{"formula": "B2 CoFe", "sg": "Pm-3m", "xc": "DFT (LDA)", "density of states N(E) averaged over approximately EF ± 0.4 eV [states/eV per atom]": 1.084, "spin polarisation near the Fermi level [%]": -68.68, "max. atomic spin moment ms [Bohr magnetons]": 2.655, "measured": "ordered moment 2.8 μB (for Fe, ordered alloy, approximate, neutron diffraction and magnetization)"}
{"formula": "orthorhombic Ba4PBr5", "sg": "Immm", "xc": "DFT (r2SCAN)", "ΔHf [eV/atom]": -2.33}
{"formula": "BaPdP", "sg": "P-6m2", "case": "(11-20) surface, 8.3 Å film", "xc": "hybrid DFT (HSE06)", "calculated energy band gap [eV]": 0.00}
{"formula": "tetragonal BaAg2O2", "sg": "I41/amd", "xc": "DFT (LDA)", "remark": "doubtful: it includes the strain energy of another functional's geometry", "ΔHf [eV/atom]": -1.38}
{"formula": "trigonal Ba3Ti2MoO9", "sg": "P-3m1", "case": "neutral Va_O center (next to 1 Mo and 1 Ti), 30-site supercell", "xc": "HSE12s", "density of states N(E) averaged over approximately EF ± 0.4 eV [states/eV per atom]": 0.241}
{"formula": "monoclinic CaCu12", "sg": "C2/m", "case": "neutral Va_Cu center (site 3 of 3), 26-site supercell", "xc": "hybrid DFT (HSE06)", "density of states N(E) averaged over approximately EF ± 0.4 eV [states/eV per atom]": 0.241}
{"formula": "hexagonal Hf3Zr3MnSn2", "sg": "P-62m", "xc": "hybrid DFT (HSE06)", "ΔHf [eV/atom]": -0.20}
{"formula": "cubic Ti2CoCu", "sg": "Fm-3m", "case": "(110) surface, 8.4 Å slab", "xc": "DFT (LDA)", "remark": "doubtful: it includes the strain energy of another functional's geometry", "surface energy per unit area [J/m2]": 1.97}
{"formula": "cubic GdAgCu4", "sg": "F-43m", "case": "neutral Va_Cu center, 24-site supercell", "xc": "DFT (r2SCAN)", "density of states N(E) averaged over approximately EF ± 0.4 eV [states/eV per atom]": 0.450, "spin polarisation near the Fermi level [%]": -5.18, "net spin magnetisation per cell [Bohr magnetons]": 29.62, "max. atomic spin moment ms [Bohr magnetons]": 7.147}
{"formula": "CsSrN9", "sg": "C2/c", "case": "S substituting for N (site 2 of 5), 1 in 36", "xc": "DFT (PBEsol)", "substitution energy [eV]": 1.06}
{"formula": "tetragonal GeSiC", "sg": "I-4m2", "case": "As_Si center, site fraction 1/10", "xc": "DFT (LDA)", "remark": "doubtful: it includes the strain energy of another functional's geometry", "substitution energy [eV]": 1.35}
{"formula": "Sr3As2", "sg": "Immm", "case": "(100) surface, 9.1 Å film", "xc": "DFT (PBEsol)", "work function [eV]": 2.92}
{"formula": "MnPt3Cu", "sg": "Cmcm", "case": "(001) surface, 5.8 Å film", "xc": "DFT (r2SCAN)", "remark": "not the ground state", "average nearest-neighbor distance ⟨dNN⟩ [Å]": 2.632, "vertical distance between the film's topmost and bottommost nuclei [Å]": 4.069, "smallest interatomic separation [Å]": 2.589}
{"formula": "cubic CmPd3", "sg": "Pm-3m", "case": "(111) surface, 9.4 Å slab", "xc": "v2-sregTM", "remark": "not the ground state", "density of states N(E) averaged over approximately EF ± 0.2 eV [states/eV per atom]": 0.364, "spin polarisation near the Fermi level [%]": 22.41, "max. atomic spin moment ms [Bohr magnetons]": 6.675}
{"formula": "carbon nitride imide (HC2N3)", "case": "neutral Va_H center, 48-site supercell", "xc": "hybrid DFT (HSE06)", "mean outward NN displacement Δr around the defect [Å]": 0.078, "displacement d_max of the most displaced host atom [Å]": 0.145}
{"formula": "tetragonal CaY8", "sg": "I4/mmm", "xc": "DFT (r2SCAN)", "unit cell dimension a [Å]": 10.90, "lattice constant c [Å]": 5.153}
{"formula": "monoclinic In3NP2", "sg": "Cm", "case": "neutral Va_In center (site 4 of 6), 36-site supercell", "xc": "r²SCAN+rVV10", "calculated E_LUMO − E_HOMO [eV]": 0.000}
{"formula": "monoclinic La2Zn2SiGe", "sg": "C2/m", "xc": "hybrid DFT (HSE06)", "mean atomic volume [Å^3/atom]": 22.9}
{"formula": "perovskite LuGaO3", "sg": "Pnma", "case": "(100) surface, 11.0 Å slab", "xc": "DFT (LDA)", "E_vac − E_CBM [eV]": 4.06}
{"formula": "orthorhombic cobalt phosphosulphide (CoPS)", "sg": "Pca21", "case": "Pt_Co center, site fraction 1/8", "xc": "hybrid DFT (HSE06)", "calculated largest energy gap near the Fermi level [eV]": 1.988, "calculated E_LUMO − E_HOMO [eV]": 0.000, "measured": "undoped CoPS (pyrite-type derivative, tetragonal): band gap 0.4 eV (298 K)"}
{"formula": "NiSe2", "case": "neutral Ni-on-Se antisite in a sheet, 36-atom cell", "xc": "DFT (PBEsol)", "work function [eV]": 5.06}
{"formula": "rhombohedral Sc3In2Al2N7", "sg": "R-3m", "case": "Zn_In center, 16.7% Zn substitution", "xc": "DFT (PBEsol)", "remark": "doubtful", "max. atomic spin moment ms [Bohr magnetons]": 0.043}
{"formula": "A15 Nb3Si", "sg": "Pm-3n", "case": "As_Si center, site fraction 1/8", "xc": "DFT (r2SCAN)", "unit cell dimension a [Å]": 5.102, "average distance from the dopant site to its 12 nearest neighbors [Å]": 2.873, "per-atom volume change ΔV/V0 [%]": 0.223}
{"formula": "monoclinic Hg2Zn3SeS3Te", "sg": "Pm", "xc": "DFT (PBEsol)", "E_mix (ref. Hg2Zn3Se4Te and Hg2Zn3S4Te, both R3m) [meV atom⁻¹]": -1.411}